the gas-phase reaction BH3(py) → BH3 + pyridine (py: pyridine) was studied in a collision-limit estimate on ωB97M-V//PBE0-D3(BJ) (remark: not checked against measurements), where its log10 of an upper bound on the high-pressure rate constant in s⁻¹ at 200 °C equals 2.6. Within a collision-limit estimate on CCSD(T)//PBE0-D3(BJ), the gas-phase reaction NbCl5(NMe3) → NbCl5 + NMe3 (remark: not checked against measurements) is found to have a log10 of an upper bound on the high-pressure rate constant in s⁻¹ at 200 °C of 6.7, a log10 of an upper bound on the high-pressure rate constant in s⁻¹ at 300 °C of 8.6 and a log10 of an upper bound on the high-pressure rate constant in s⁻¹ at 400 °C of 10.0. Within a collision-limit estimate on PBE0-D3(BJ), the gas-phase reaction CuCp(PMe3) → CuCp + PMe3 (remark: not checked against measurements) is found to have a log10 of an upper bound on the high-pressure rate constant in s⁻¹ at 200 °C of -7.0, a log10 of an upper bound on the high-pressure rate constant in s⁻¹ at 300 °C of -2.7 and a log10 of an upper bound on the high-pressure rate constant in s⁻¹ at 400 °C of 0.3. Within a collision-limit estimate on ωB97M(2)//PBE0-D3(BJ), the gas-phase reaction Cr(CO)5(NMe3) → Cr(CO)5 + NMe3 (remark: not checked against measurements) is found to have a log10 of an upper bound on the high-pressure rate constant in s⁻¹ at 200 °C of 2.0, a log10 of an upper bound on the high-pressure rate constant in s⁻¹ at 300 °C of 4.8 and a log10 of an upper bound on the high-pressure rate constant in s⁻¹ at 400 °C of 6.8. the gas-phase reaction Hf(vinyl)(OMe)3 → Hf(OMe)3 + vinyl was studied in a collision-limit estimate on PBE0-D3(BJ) (remark: not checked against measurements), where its log10 of an upper bound on the high-pressure rate constant in s⁻¹ at 200 °C equals -18.4, its log10 of an upper bound on the high-pressure rate constant in s⁻¹ at 300 °C equals -11.8 and its log10 of an upper bound on the high-pressure rate constant in s⁻¹ at 400 °C equals -7.1. the gas-phase reaction WOF4(AsH3) → WOF4 + AsH3 was studied in a collision-limit estimate on ωB97M(2)//PBE0-D3(BJ) (remark: not checked against measurements), where its log10 of an upper bound on the high-pressure rate constant in s⁻¹ at 200 °C equals 12.6. Within a collision-limit estimate on ωB97M-V//PBE0-D3(BJ), the gas-phase reaction Co(OAc)3 → Co(OAc)2 + OAc (remark: not checked against measurements) is found to have a log10 of an upper bound on the high-pressure rate constant in s⁻¹ at 300 °C of 1.6. the gas-phase reaction Ru(CO)4(NH3) → Ru(CO)4 + NH3 was studied in a collision-limit estimate on r2SCAN-D4//PBE0-D3(BJ) (remark: not checked against measurements), where its log10 of an upper bound on the high-pressure rate constant in s⁻¹ at 200 °C equals 7.6, its log10 of an upper bound on the high-pressure rate constant in s⁻¹ at 300 °C equals 9.4 and its log10 of an upper bound on the high-pressure rate constant in s⁻¹ at 400 °C equals 10.6. Within a collision-limit estimate on ωB97M-V//PBE0-D3(BJ), the gas-phase reaction WOF4(NH3) → WOF4 + NH3 (remark: not checked against measurements) is found to have a log10 of an upper bound on the high-pressure rate constant in s⁻¹ at 200 °C of 5.5, a log10 of an upper bound on the high-pressure rate constant in s⁻¹ at 300 °C of 7.5 and a log10 of an upper bound on the high-pressure rate constant in s⁻¹ at 400 °C of 8.8. Within a collision-limit estimate on PBE0-D3(BJ), the gas-phase reaction LaCp2(NCO) → LaCp2 + NCO (remark: not checked against measurements) is found to have a log10 of an upper bound on the high-pressure rate constant in s⁻¹ at 200 °C of -37.0, a log10 of an upper bound on the high-pressure rate constant in s⁻¹ at 300 °C of -27.3 and a log10 of an upper bound on the high-pressure rate constant in s⁻¹ at 400 °C of -20.5. the gas-phase reaction [Y(NMe2)3]2 → 2 Y(NMe2)3 was studied in a collision-limit estimate on PBE0-D3(BJ) (remark: not checked against measurements), where its log10 of an upper bound on the high-pressure rate constant in s⁻¹ at 200 °C equals -7.8, its log10 of an upper bound on the high-pressure rate constant in s⁻¹ at 300 °C equals -3.1 and its log10 of an upper bound on the high-pressure rate constant in s⁻¹ at 400 °C equals 0.2. Within a collision-limit estimate on PBE0-D3(BJ), the gas-phase reaction Cr(CO)5(PF3) → Cr(CO)5 + PF3 (remark: not checked against measurements) is found to have a log10 of an upper bound on the high-pressure rate constant in s⁻¹ at 200 °C of -0.2, a log10 of an upper bound on the high-pressure rate constant in s⁻¹ at 300 °C of 3.2 and a log10 of an upper bound on the high-pressure rate constant in s⁻¹ at 400 °C of 5.5. the gas-phase reaction IrH(PF3)4 → IrH(PF3)3 + PF3 was studied in a collision-limit estimate on PBE0-D3(BJ) (remark: not checked against measurements), where its log10 of an upper bound on the high-pressure rate constant in s⁻¹ at 200 °C equals 0.6. Within a collision-limit estimate on r2SCAN-D4//PBE0-D3(BJ), the gas-phase reaction Cu(C5Me5) → Cu + C5Me5 (remark: not checked against measurements) is found to have a log10 of an upper bound on the high-pressure rate constant in s⁻¹ at 200 °C of -1.9, a log10 of an upper bound on the high-pressure rate constant in s⁻¹ at 300 °C of 1.3 and a log10 of an upper bound on the high-pressure rate constant in s⁻¹ at 400 °C of 3.6. Within a collision-limit estimate on ωB97M-V//PBE0-D3(BJ), the gas-phase reaction LaCp2(tBu) → LaCp2 + tBu (remark: not checked against measurements) is found to have a log10 of an upper bound on the high-pressure rate constant in s⁻¹ at 200 °C of -5.2, a log10 of an upper bound on the high-pressure rate constant in s⁻¹ at 300 °C of -0.6 and a log10 of an upper bound on the high-pressure rate constant in s⁻¹ at 400 °C of 2.6. the gas-phase reaction Li(C5Me5) → Li + C5Me5 was studied in a collision-limit estimate on ωB97M(2)//PBE0-D3(BJ) (remark: not checked against measurements), where its log10 of an upper bound on the high-pressure rate constant in s⁻¹ at 200 °C equals -16.6, its log10 of an upper bound on the high-pressure rate constant in s⁻¹ at 300 °C equals -10.8 and its log10 of an upper bound on the high-pressure rate constant in s⁻¹ at 400 °C equals -6.6. the gas-phase reaction Cu(acac)(PH3) → Cu(acac) + PH3 (acac: acetylacetonato) was studied in a collision-limit estimate on CCSD(T)//PBE0-D3(BJ) (remark: not checked against measurements), where its log10 of an upper bound on the high-pressure rate constant in s⁻¹ at 200 °C equals 2.6, its log10 of an upper bound on the high-pressure rate constant in s⁻¹ at 300 °C equals 5.1 and its log10 of an upper bound on the high-pressure rate constant in s⁻¹ at 400 °C equals 6.9. Within a collision-limit estimate on ωB97M(2)//PBE0-D3(BJ), the gas-phase reaction W(PF3)5 → W(PF3)4 + PF3 (remark: not checked against measurements) is found to have a log10 of an upper bound on the high-pressure rate constant in s⁻¹ at 200 °C of -2.8, a log10 of an upper bound on the high-pressure rate constant in s⁻¹ at 300 °C of 1.0 and a log10 of an upper bound on the high-pressure rate constant in s⁻¹ at 400 °C of 3.6. Within a collision-limit estimate on CCSD(T)//PBE0-D3(BJ), the gas-phase reaction Zr(NMe2)3(OAc) → Zr(NMe2)3 + OAc (remark: not checked against measurements; the program warned about an electronic state) is found to have a log10 of an upper bound on the high-pressure rate constant in s⁻¹ at 200 °C of -41.8, a log10 of an upper bound on the high-pressure rate constant in s⁻¹ at 300 °C of -31.1 and a log10 of an upper bound on the high-pressure rate constant in s⁻¹ at 400 °C of -23.6. Within a collision-limit estimate on PBE0-D3(BJ), the gas-phase reaction Bi(CF3)3 → Bi(CF3)2 + CF3 (remark: not checked against measurements) is found to have a log10 of an upper bound on the high-pressure rate constant in s⁻¹ at 200 °C of -0.6. Within a collision-limit estimate on CCSD(T)//PBE0-D3(BJ), the gas-phase reaction MoCl5(NCMe) → MoCl5 + MeCN (NCMe: acetonitrile) (remark: not checked against measurements) is found to have a log10 of an upper bound on the high-pressure rate constant in s⁻¹ at 200 °C of 10.6, a log10 of an upper bound on the high-pressure rate constant in s⁻¹ at 300 °C of 11.8 and a log10 of an upper bound on the high-pressure rate constant in s⁻¹ at 400 °C of 12.6. the gas-phase reaction Ti(SiMe3)(OMe)3 → Ti(OMe)3 + SiMe3 was studied in a collision-limit estimate on ωB97M(2)//PBE0-D3(BJ) (remark: not checked against measurements), where its log10 of an upper bound on the high-pressure rate constant in s⁻¹ at 200 °C equals -2.6, its log10 of an upper bound on the high-pressure rate constant in s⁻¹ at 300 °C equals 1.4 and its log10 of an upper bound on the high-pressure rate constant in s⁻¹ at 400 °C equals 4.1. the gas-phase reaction Ti(C5Me5)H3 → Ti(C5Me5)H2 + H was studied in a collision-limit estimate on CCSD(T)//PBE0-D3(BJ) (remark: not checked against measurements; a structure keeps a stray imaginary mode), where its log10 of an upper bound on the high-pressure rate constant in s⁻¹ at 200 °C equals -10.5, its log10 of an upper bound on the high-pressure rate constant in s⁻¹ at 300 °C equals -5.6 and its log10 of an upper bound on the high-pressure rate constant in s⁻¹ at 400 °C equals -2.2. Within a collision-limit estimate on PBE0-D3(BJ), the gas-phase reaction Zr(SiH3)4 → Zr(SiH3)3 + SiH3 (remark: not checked against measurements) is found to have a log10 of an upper bound on the high-pressure rate constant in s⁻¹ at 300 °C of -2.1 and a log10 of an upper bound on the high-pressure rate constant in s⁻¹ at 400 °C of 0.9.